Calculated properties

transition-state theory with Eckart tunneling on r²SCAN-D4//ωB97X-D3(BJ) gives the gas-phase abstraction Ir(EtCp)(cod) + OH → Ir(cyclo[C(CH2CH2)CHCHCHCH])(cod) + H2O (cod: 1,5-cyclooctadiene) (remark: not checked against measurements; overstated, as the saddle lies below the reactants) a log10 of the rate constant in cm³ molecule⁻¹ s⁻¹ (100 °C, high-pressure limit) of -9.3, a log10 of the rate constant in cm³ molecule⁻¹ s⁻¹ (200 °C, high-pressure limit) of -9.6, a log10 of the rate constant in cm³ molecule⁻¹ s⁻¹ (300 °C, high-pressure limit) of -10.1 and a log10 of the rate constant in cm³ molecule⁻¹ s⁻¹ (400 °C, high-pressure limit) of -10.6.

r²SCAN on HSE06 geometries predicts that the vacancy-vacancy pair (V_O–V_Zr) in monoclinic zirconium oxide (space group P21/c) (charge -3, spin 1/2, on the O site with 3 Zr at a mean 2.09 Å, about C1 symmetry, nucleus: Zr with 7 O at 2.06 to 2.28 Å, 3.39 Å from the atom with the most spin) (remark: not checked against measurements) has a quadrupole coupling eQVzz/h of ⁹¹Zr of -25.6 MHz.

LAK + defect scattering theory gives a substitutional germanium impurity in Mo (molybdenum) (space group Im-3m) a residual resistivity in the dilute limit of 7.61 μΩ cm per at.%.

r²SCAN+rVV10//rev-vdW-DF2 gives the reaction CH3NC(CH3)NC* → CH2NC(CH3)NC* + H* on Ru(0001) (remark: not checked against measurements) a reaction energy (each species adsorbed separately) of -0.37 eV.

PBEsol on r²SCAN geometries gives dissolved Mg in TiSi2 (space group Fddd) (rich limits set by the pure elements or spontaneous vacancies, ignoring other compounds) (remark: not checked against measurements; a lower, disordered structure isn't counted; this route is in doubt) an equilibrium activation energy of diffusion as an interstitial, from its most stable site (Ti-rich) of 3.64 eV and an equilibrium activation energy of diffusion as an interstitial, from its most stable site (Si-rich) of 3.48 eV.

binary-encounter-Bethe (BEB) theory on Hartree-Fock orbitals with an ωB97M-V threshold gives gaseous CHCl3 (name: trichloromethane) (remark: not checked against measurements) a total electron-impact ionization cross section at 12 eV of 0.0634 Å², a total electron-impact ionization cross section at 15 eV of 1.16 Å², a total electron-impact ionization cross section at 20 eV of 3.67 Å², a total electron-impact ionization cross section at 30 eV of 7.33 Å², a total electron-impact ionization cross section at 50 eV of 10.4 Å² and a total electron-impact ionization cross section at 70 eV of 11.0 Å².

r²SCAN + T-matrix and Boltzmann transport gives H on O's site in beta-Ga2O3 (space group C2/m) (threefold (two tetrahedral Ga neighbors) O site, charge +1, no free-carrier scattering, 1e20 defects/cm³, averaged over directions) (remark: this method missed its lab check on dopants that give free carriers) a lattice thermal conductivity at 300 K (with only the defect's mass change) of 18.6 W/(m K).

r²SCAN gives glide on (111) with slip vector 1/2[1-10] in BN (boron nitride) (space group F-43m) (shuffle-set slip) (remark: not checked against measurements) a unstable stacking fault energy (also relaxed sideways) of 7031 mJ/m² and a fraction of the slip at the energy's maximum (also relaxed sideways) of 0.5.

optB88-vdW//rev-vdW-DF2 gives SiF3CH3 on the Mo/Si-terminated (110) surface of tetragonal MoSi2 (remark: the same calculation in rev-vdW-DF2 missed its lab check on binding energies) a harmonic free energy of adsorption at 10 Pa (200 °C) of 0.68 eV, a harmonic free energy of adsorption at 10 Pa (300 °C) of 0.90 eV and a harmonic free energy of adsorption at 10 Pa (400 °C) of 1.13 eV.

LAK predicts that Nb3Te (space group Pm-3n) (r2SCAN structure) has a mean Fermi velocity of 5.58 ×10⁵ m/s.

B3LYP-D4/C-PCM gives the first transition state in the aqueous cleavage of the Si-Si bond of SiH2(OH)-SiH2PH2 (a cluster model of phosphorus-doped silicon) by water (3 further explicit waters, in pure water, direct path with no adduct; at this point: Si-O forms, Si-Si breaks and H transfer) a Si-Si distance (bond to the leaving group) of 3.212 Å, a magnitude of the imaginary frequency of 74 cm-1, a Si-O distance (forming bond) of 1.693 Å and an angle between the forming bond and the bond to the leaving group of 164 degrees.

r²SCAN gives TaN (tantalum mononitride) (space group P-6m2) (WC-type, [0001] tension under a constant hydrostatic tensile stress of 2 GPa, other stress components relaxed, stress and strain relative to the hydrostatic state) (remark: past the first instability in r2SCAN) a transverse strain (perpendicular to the load and to [2-1-10], at 17.5% tensile strain) of -1.6 %, a transverse strain (perpendicular to the load and to [2-1-10], at 20% tensile strain) of -1.7 %, a transverse strain (perpendicular to the load and to [2-1-10], at 22.5% tensile strain) of -1.7 %, a transverse strain (perpendicular to the load and to [2-1-10], at 25% tensile strain) of -1.7 %, a transverse strain (perpendicular to the load and to [2-1-10], at 27.5% tensile strain) of -1.7 % and a transverse strain (perpendicular to the load and to [2-1-10], at 30% tensile strain) of -1.6 %.

ωB97M(2)//PBE0-D3(BJ) gives the gas-phase reaction Ag(hfac)(py) → Ag(hfac) + pyridine (hfac: hexafluoroacetylacetonato, py: pyridine) (remark: not checked against measurements) a bond dissociation enthalpy at 298 K of 122.3 kJ/mol.

CCSD(T)//ωB97X-D3(BJ) predicts that the gas-phase dissociative ionization e⁻ + CH2I → CHI + H⁺ + 2 e⁻ (remark: not checked against measurements; a ground state's spin is unsure; spin-contaminated) has a thermochemical threshold energy at 0 K of 17.99 eV.

ωB97M-V/SMD//B3LYP-D4 with 12 explicit outer waters predicts that C2H7NO in water (singlet, protonated at alcohol O; ligand, in any protonation state: ethanolamine) has a mean total intrinsic atomic orbital charge on the outer waters of -0.15 e.

r²SCAN+rVV10 gives Si(nPr)Cl3 adsorbed on bare Co(0001) (molecular adsorbate, areal density 1.19 nm⁻²) (remark: at best metastable, as a reacted form is lower in r2SCAN+rVV10) a shortest bond from adsorbate Cl to surface Co of 2.69 Å and a largest change in Si-Cl bond length on adsorption of 0.031 Å.